Calculated properties

harmonic transition-state theory on optB88-vdW//rev-vdW-DF2 predicts that HCN(a) → CH(a) + N(a) on the Ru(10-11) facet (remark: the same calculation in rev-vdW-DF2 missed its lab check on barriers) has a base-10 logarithm of the forward reaction rate constant in s⁻¹ at 200 °C of 3.9, a base-10 logarithm of the forward reaction rate constant in s⁻¹ at 300 °C of 5.6, a base-10 logarithm of the forward reaction rate constant in s⁻¹ at 400 °C of 6.7, a common logarithm of the rate constant of the back reaction in s⁻¹ per site, at 300 °C and unit coverages of -4.3 and a base-10 logarithm of the reactive sticking coefficient at 300 °C of 0.0.

r2SCAN+rVV10 gives the Ir_2 cluster on α-cristobalite SiO2(101) (4.9 NH2/nm²) (remark: the surface is metastable, as it has a lower form; this method missed its lab check; reactions weren't searched for, so a lower one may exist) a ΔE (surface-bond-breaking vs lowest-energy intact configuration) of -1.11 eV.

DFT-HSE06 gives near-interfacial V_O defect with one H atom added, a-HfO2 on a-InGa3Zn2O8 (1.4 Å into the amorphous InGa3Zn2O8 from interface 1) (remark: one site in one model; includes a wider rearrangement of the stack; a lower structure may be missing; the passivant doesn't stay bonded at the defect; its depth differs with its charge; not checked against measurements) a binding energy (positive if bound) relative to interstitial H 4.9 Å into the amorphous InGa3Zn2O8, Fermi level at the VBM of amorphous InGa3Zn2O8 of -0.36 eV, a hydrogen binding energy with respect to interstitial H 4.9 Å into amorphous InGa3Zn2O8 (positive = bound), Fermi level in the middle of the amorphous InGa3Zn2O8 band gap of -0.36 eV and an E_b (positive if bound) vs. interstitial H 4.9 Å into amorphous InGa3Zn2O8, E_F at the conduction band minimum of amorphous InGa3Zn2O8 of -0.36 eV.

transition-state theory on r2SCAN+rVV10 predicts that the reaction O-H* + Hf(NMe2)4 → O-Hf(NMe2)3* + HNMe2 (Hf(NMe2)4 = tetrakis(dimethylamido)hafnium) on β-Si3N4(0001) slab carrying 6.0 OH and 6.0 NH surface groups per nm² (1.50 nm² cell, gas at 10 Pa) (remark: this method missed its lab check on sticking probabilities; a lower path may exist; the slab has a lower form) has a base-10 logarithm of the per-site net rate in s⁻¹ at 150 °C, assuming no competing reactions of 4.1, a base-10 logarithm of the per-site net rate in s⁻¹ at 250 °C, assuming no competing reactions of 4.1, a base-10 logarithm of the per-site net rate in s⁻¹ at 350 °C, assuming no competing reactions of 4.0 and a base-10 logarithm of the per-site net rate in s⁻¹ at 450 °C, assuming no competing reactions of 3.5.

DFT-r2SCAN gives an O atom (bonded to 2 In, 1 Ga and 1 Zn; 2.89 Å from the defect) at interstitial H (charge -1; as H on metal; nearest metals Zn at 1.5 Å, Ga at 2.5 Å, Ga at 2.7 Å, In at 2.9 Å and Ga at 3.0 Å) in a-InGaZnO4 cooled at a rate of 3 × 10¹² K/s (remark: not checked against measurements; a learned potential made the glass; usually not the lowest form at this charge; includes a lasting rearrangement of the glass; without the cell's charged background, about 0.2 eV higher per unit of positive charge; with the core hole its sign may differ) an initial-state ΔBE(O 1s) vs. the O mean in the defect-free film of -0.04 eV and a ΔE_B(O 1s, initial state) with respect to the same site in the defect-free cell of -0.10 eV.

ωB97X-D3(BJ) gives gaseous ZrCl4(thf)⁻ (doublet, anion of: tetrachloro(tetrahydrofuran)zirconium) a largest angle subtended at Zr by Cl and O of 173 degrees.

rev-vdW-DF2//r2SCAN+rVV10 gives Zr(NEtMe)4 adsorbed on fluorinated monoclinic ZrO2(-111), with 18.0 F per nm² (coverage 0.75 per nm², intact) (remark: not checked against measurements; the surface is metastable, as it has a lower form; a bond of the surface opens) a ΔE_ads (negative means binding) of -2.01 eV.

a mean-field microkinetic model on r2SCAN+rVV10//rev-vdW-DF2 (worse than guessing on published processes) gives thermal ALD of NbSi2 on Si-terminated NbSi2(10-12) from NbCp(CO)4, then SiH3N(CH3)2 (doses: 10 Pa for 2 s then 100 Pa for 10 s, with 5 s purges) (remark: this model missed its lab check; the model has no sink for the precursor's carbon, so any that stays limits growth; saturation is unsure, as dense layers rebuild the surface; no growth of NbSi2, with solid SiC favoured; that may be false, as this functional puts deposition too far uphill) a net per-cycle Nb growth at 300 °C of 0.00 atoms/nm², a net per-cycle Si growth at 300 °C of 0.00 atoms/nm², a net per-cycle Nb growth at 400 °C of 0.00 atoms/nm² and a net per-cycle Si growth at 400 °C of 0.00 atoms/nm².

a collision-limit estimate on ωB97M(2)//PBE0-D3(BJ) predicts that the gas-phase reaction GeH3(iBu) → GeH3 + iBu (remark: not checked against measurements) has a maximum possible log10 k∞ at 200 °C, k∞ in s⁻¹ of -16.5, a maximum possible log10 k∞ at 300 °C, k∞ in s⁻¹ of -10.3 and a maximum possible log10 k∞ at 400 °C, k∞ in s⁻¹ of -6.0.

RPBE//r2SCAN+rVV10 gives the reaction Mg(C5H5)2(g) → MgC5H5* + C5H5* (dissociative adsorption; MgC5H5 goes to the Ga atom and C5H5 to the N atom) at two bonded surface atoms (bare Ga and bare N) on bare GaN(11-20) (1.14 nm² cell) (remark: r2SCAN+rVV10 missed its lab check on barriers; a higher saddle may lie on the way; a lower path may exist; crowded by its periodic images; one fragment hasn't reached its own site; the saddle covers only a later part of the step; the saddle covers only part of the step) a forward barrier from the beginning of the reaction path of 1.20 eV, an E_TS relative to separated reactants of 1.27 eV, a reverse barrier height E_b,rev of 0.77 eV and a max(E_j − E_i) over all states i and later states j of the reaction path of 1.31 eV.

r2SCAN+rVV10 gives the reaction RuCp2 → C10H9Ru* + H* (by C-H scission, with the H going to the surface's N; RuCp2 = bis(cyclopentadienyl)ruthenium) at a full inhibitor layer of acetylacetone (enol) (bound by Hacac → C5H7O2* + ½ H2; 3.4 per nm²), less one molecule per cell, on clean TiN(100) surface (1.78 nm² cell) a H–N distance between the reacting atoms in the transition state of 1.27 Å, a C–H distance between the reacting atoms in the transition state of 1.67 Å and a C–Ti distance between the reacting atoms in the transition state of 2.29 Å.

DD-PBE0 gives missing oxygen atom in amorphous In-Ga oxide with an In-to-Ga atomic ratio of 2:1 (180-atom sample no. 1) (remark: a learned potential made the glass; not checked against measurements) an E_m (long-range, from the deepest site), q = +2 of 1.25 eV.

r2SCAN+rVV10//rev-vdW-DF2 predicts that adsorbed H2 on Ni/Si-terminated NiSi(111) (remark: the same calculation in rev-vdW-DF2 missed its lab check on binding energies) has a harmonic free energy of adsorption at 10 Pa and 200 °C of 0.59 eV, a harmonic free energy of adsorption at 10 Pa and 300 °C of 0.71 eV and a harmonic free energy of adsorption at 10 Pa and 400 °C of 0.83 eV.

DD-r2SCAN predicts that V(Si) in sinoite (disilicon dinitride oxide) (net spin 1 μB at charge -1 and 0 μB at charge -2, in a metastable form at charge -2) (remark: one charge is never the lowest (negative U); such values missed their lab check) has an E(q = -1, R_eq of q = -2) − E(q = -1, R_eq of q = -1) of 1.18 eV, a Huang–Rhys factor in charge state -1, starting from the geometry of charge state -2 of 16, an effective vibrational quantum ħΩ at charge -1 along the generalized coordinate Q between charge states -1 and -2 of 66 meV, an E(q = -2, R_eq of q = -1) − E(q = -2, R_eq of q = -2) of 1.23 eV, a Huang–Rhys factor in charge state -2, starting from the geometry of charge state -1 of 16 and an effective vibrational quantum ħΩ at charge -2 along the generalized coordinate Q between charge states -1 and -2 of 71 meV.

rev-vdW-DF2 predicts that Cu_3 on F-terminated Si(100)-(2×1), one F per dimer atom (lowest form found, including any reaction with the surface) (remark: the same calculation in r2SCAN+rVV10 missed its lab check; an atom lies within the surface; it reacts with the surface, and a lower structure may well be missing) has an energy per metal atom referenced to the bulk phase of the metal of 1.17 eV and a binding energy per atom relative to free atoms (positive = bound) of 2.43 eV.

DFT-r2SCAN predicts that an O atom (bonded to 2 In and 1 Ga; 2.87 Å from the defect) at an O vacancy holding one H (charge -1; as H on metal; the missing O was bonded to 1 In, 1 Ga and 2 Zn; nearest metals In at 1.9 Å, Ga at 1.9 Å, Zn at 2.4 Å, Zn at 2.4 Å and Zn at 3.4 Å) in amorphous InGaZnO_x (In/Ga/Zn molar ratio 2/1/3) (remark: such values missed their lab check; a learned potential made the glass; it may ionize in a larger cell; metals trap two of the electrons, and in HSE06 such forms are almost never as stable as charge +1) has a ¹⁷O quadrupole coupling constant (C_Q) of 4.35 MHz and an asymmetry η_Q of the quadrupole coupling tensor of 0.36.